Simulation summary

zinc-blende GaAs (F-43m), Be-on-Ga substitution complexed with a Si-on-Ga substitution (BeGa–SiGa), energetically preferred configuration in each charge state | DFT (r2SCAN) | Ω_rel at q = 0: -15.6 Å3 | lowest (most negative or least positive) strain derivative of the formation energy among defect orientations, (001) biaxial tension, q = 0: 80 meV/% | biaxial strain coefficient of the defect formation energy ((001) plane, tensile positive), highest value over all orientations, charge state 0: 82 meV/% | strain derivative of the defect formation energy under uniaxial tension along [110], charge state 0: 40 meV/%
tetragonal RuO2 (P42/mnm), F bound to the O vacancy, F with 3 Ru and 1 O neighbors | DFT (r2SCAN) (remark: run without spin, though r2SCAN would give the crystal moments; rough, from a coarse k-mesh) | defect relaxation volume: 2.3 Å3
w-AlN, Sc-on-Al substitution complexed with the H interstitial (Sc_Al–H_i), energetically preferred configuration in each charge state | DD-r²SCAN (remark: not checked against measurements) | relaxation volume ΔV_rel of the +1 charge state, Fermi energy at the valence band edge: 8.8 Å3 | charge-state +1 relaxation volume, Fermi level pinned to the conduction band edge: 15.9 Å3 | strain derivative of the defect formation energy, dE_f/dε, for biaxial tension in the (001) plane, q = +1, E_F at the VBM: -119 meV/% | strain sensitivity of the defect formation energy under [100] uniaxial tensile stress, signed minimum over orientations (q = +1, Fermi level at VBM): -51 meV/% | max. dE_f/dε over orientations (uniaxial stress ∥ [100], tensile ε > 0, q = +1, E_F = E_VBM): -38 meV/%
diamond cubic Si, substitutional Sb dopant complexed with a monovacancy (SbSi–VSi), energetically preferred configuration in each charge state | hybrid DFT (HSE06) (remark: the spin is unsure) | relaxation volume ΔV_rel of the +1 charge state, Fermi energy at the valence band edge: -6.2 Å3 | charge-state +1 relaxation volume, Fermi level pinned to the conduction band edge: -9.1 Å3 | (dE_f/dε_∥)_min over orientations, (001) biaxial strain, tension positive, q = +1, E_F = E_VBM: -29 meV/% | largest (most positive) strain derivative of the formation energy among defect orientations, (001) biaxial tension, charge state +1, Fermi level at the valence band maximum: 201 meV/% | strain sensitivity of the defect formation energy under [110] uniaxial tensile stress, signed minimum over orientations (q = +1, Fermi level at VBM): -39 meV/% | max. dE_f/dε over orientations (uniaxial stress ∥ [110], tensile ε > 0, q = +1, E_F = E_VBM): 150 meV/%